Simulation summary

A Br atom (bonded to H, and to Ti of the surface) of intact adsorbed HBr on pristine (101) facet of anatase TiO2 (adsorbate coverage of 0.86 per nm²) was studied in PBEsol ΔSCF on r2SCAN+rVV10 geometries (remark: not checked against measurements; at best metastable, as a reacted form is lower), where its ΔBE(Br 3d5/2) vs. Br bonded to H in HBr(g) equals -0.68 eV.
A Br atom (bonded to Hf of the surface) of reacted HBr (split into Br (on Hf) and H (on O)) on bare amorphous HfO2 (coverage 0.84 per nm²) was studied in r2SCAN ΔSCF on r2SCAN+rVV10 geometries (remark: not checked against measurements; one small patch, and a learned potential made the glass; other products may be lower), where its ΔBE(Br 3d5/2) vs. Br bonded to H in HBr(g) equals -3.49 eV, its Br 3d5/2 binding-energy shift excluding final-state relaxation, relative to Br bound to H in gaseous HBr equals -1.24 eV and its core-hole screening part of the Br 3d5/2 CLS relative to Br bonded to H in an isolated HBr molecule equals -2.25 eV.